We ran r2SCAN+D3(BJ)-ATM on Ag substituting for Pd (next to 4 Cu, 4 Mg and 6 Pd) in Mg4Pd5Cu (space group P4/mmm) (1 in 20) and found that its substitution energy E_sub is 0.83 eV.
When In substituting for Si in Sc3CuZn3Si2 (space group P31m) (1 in 6) is calculated with r²SCAN, the substitution energy E_sub is 1.24 eV.
When a Te_As center (site 3 of 4) in orthorhombic Ga6PAs4Sb (space group Pmm2, #25) (1 in 8) is calculated with GGA-PBEsol (remark: doubtful), the substitution energy E_sub is 0.82 eV.
We ran LDA on vanadium replacing Ti (site 1 of 2) in rhombohedral Ti2AlC (space group R3m, #160) (1 in 14) (remark: doubtful: it includes the strain energy of another functional's geometry) and found that its substitution energy E_sub is 0.39 eV.